At the DFT (PBEsol) level, the point defect Nb_Sb^0 in Li2SbNbO6 in No. 146 (40-atom cell) shows a mean radial displacement of the defect's first coordination shell (positive outward) of -0.009 Å and a greatest distance moved by any host atom of 0.073 Å. According to DFT (PBE), the point defect V_Ga^0 in GaAs in No. 156 (36-atom cell) has a mean radial displacement of the defect's first coordination shell (positive outward) of -0.179 Å and a greatest distance moved by any host atom of 0.321 Å. At the DFT (PBE) level, the point defect V_N^0 in wurtzite BN (48-atom cell) shows a mean radial displacement of the defect's first coordination shell (positive outward) of 0.026 Å and a greatest distance moved by any host atom of 0.110 Å. At the r2SCAN meta-GGA level, a neutral P vacancy (next to 2 Ca, 4 Cd and 1 Sr) in SrCaCd4P4 in C2/m (30-atom cell) shows a mean radial displacement of the defect's first coordination shell (positive outward) of -0.073 Å and a greatest distance moved by any host atom of 0.358 Å. At the DFT-LDA level, the point defect V_Ta^0 (4-fold site) in Ta5Si3 in No. 69 (32-atom cell) shows a mean radial displacement of the defect's first coordination shell (positive outward) of -0.208 Å and a greatest distance moved by any host atom of 0.210 Å. At the DFT-LDA level, a neutral Si vacancy (5-fold site) in CeIr2Si2 in P4/nmm (30-atom cell) shows a mean radial displacement of the defect's first coordination shell (positive outward) of -0.050 Å and a greatest distance moved by any host atom of 0.098 Å. At the DFT (PBEsol) level, a neutral P-on-Ga antisite (site 2 of 6) in Ga3PAs2 in P3m1 (36-atom cell) shows a mean radial displacement of the defect's first coordination shell (positive outward) of 0.052 Å and a greatest distance moved by any host atom of 0.084 Å. According to DFT (PBEsol), the point defect V_O^0 (site 4 of 6) in ordered In0.5Ga1.5O3 in No. 8 (30-atom cell) has a mean radial displacement of the defect's first coordination shell (positive outward) of -0.058 Å and a greatest distance moved by any host atom of 0.253 Å. According to r2SCAN meta-GGA, the point defect V_Al^0 (site 3 of 3) in ordered Ga0.5Al0.5P in No. 8 (36-atom cell) has a mean radial displacement of the defect's first coordination shell (positive outward) of -0.028 Å and a greatest distance moved by any host atom of 0.070 Å. At the r2SCAN meta-GGA level, a neutral Al-on-In antisite in ZnAlInSe4 in I-4 (35-atom cell) shows a mean radial displacement of the defect's first coordination shell (positive outward) of -0.182 Å and a greatest distance moved by any host atom of 0.184 Å. According to r2SCAN meta-GGA, the point defect V_Ge^0 (site 5 of 5) in ordered Ge0.625Si0.375 in No. 156 (32-atom cell) has a mean radial displacement of the defect's first coordination shell (positive outward) of -0.079 Å and a greatest distance moved by any host atom of 0.325 Å. According to DFT (PBEsol), the point defect V_Na^0 in Na4Pd3AuPb4 in No. 21 (24-atom cell) has a mean radial displacement of the defect's first coordination shell (positive outward) of -0.071 Å and a greatest distance moved by any host atom of 0.653 Å.